Computed values

With GGA-PBEsol, we obtain for the (110) surface plane of wakefieldite (yttrium vanadate) (film thickness 10.0 Å) a mean distance to the nearest neighbour of 1.801 Å, a distance between the film's outermost nuclei of 9.487 Å and a shortest distance between two atoms of 1.699 Å. With Stillinger-Weber (force field), we obtain for monoclinic Zn8Se2TeS5 in Pm a bulk modulus of 85 GPa.